Task: estimate the PBEsol result for monoclinic TaTiPd<sub>2</sub>Si<sub>4</sub> (tantalum titanium palladium silicide) [No. 6] (at 10 GPa).
Answer: calculated band gap 0.00 eV

Task: estimate the MACE-MPA-0 (machine-learned potential) result for Mn2Fe3 [Fmmm].
Answer: formation energy 0.06 eV per atom

Q: What does PBE+D3(BJ) give for hexagonal ZnSiN<sub>2</sub> [No. 187] (remark: without LO-TO splitting)?
A: The highest zone-center phonon frequency is 720 cm⁻¹.

Q: What does PBE give for tetragonal ScTaO<sub>4</sub> (scandium tantalum oxide) [No. 88]?
A: The lowest optical phonon at the zone centre (negative if imaginary) is 66.90 cm⁻¹, the mean electronic relative permittivity is 5.344, the long-wavelength refractive index (mean over directions) is 2.312 and the birefringence (extraordinary less ordinary index) is -0.120.

Task: estimate the BLYP result for orthorhombic ordered Mg<sub>0.25</sub>Zn<sub>0.75</sub>O [No. 25] (remark: without LO-TO splitting).
Answer: highest zone-center phonon frequency 526 cm⁻¹

Q: What does PBE+D3(BJ) give for monoclinic ordered Sc<sub>2</sub>Se<sub>1.5</sub>Te<sub>1.5</sub> [No. 10]?
A: The formation energy is -1.41 eV per atom.

Task: estimate the SevenNet-0 (machine-learned potential) result for monoclinic Hf<sub>2</sub>TiVO<sub>8</sub> (hafnium titanium vanadium oxide) [No. 10] (+3% [001]/[010] shear strain).
Answer: energy relative to the unstrained cell 2.563 meV/atom and shear stress 2.369 GPa

Task: estimate the PET-MAD-S 1.6+D3(BJ) (machine-learned potential) result for a sheet of ordered In<sub>0.5</sub>Ga<sub>0.5</sub>Se (-0.75% in-plane biaxial strain).
Answer: lowest optical phonon at the zone centre (negative if imaginary) 43.33 cm⁻¹

Task: estimate the PBEsol+D3(BJ)+U result for ZnCdTe2 [P-4m2] (+3.6% biaxial strain in the (001) plane) (remark: without LO-TO splitting).
Answer: highest zone-center phonon frequency 176 cm⁻¹

Q: What does PBEsol give for hexagonal MgSnO<sub>2</sub> (magnesium tin oxide) [No. 187]?
A: The density is 4.721 g/cm³, the mean distance to the nearest neighbour is 2.237 Å, the lattice constant a is 3.875 Å, the lattice constant c is 4.733 Å and the mean distance from the Sn site to its 5 nearest neighbours is 2.289 Å.

Task: estimate the PBE result for tetragonal Mn-Fe-Co compound MnFeCo<sub>6</sub> [No. 123] (at 3 GPa).
Answer: net magnetic moment 1.16 μB per atom

Task: estimate the PBE result for rhombohedral PbCdSe<sub>2</sub> (lead cadmium selenide) [No. 166].
Answer: volume 26.7 Å³ per atom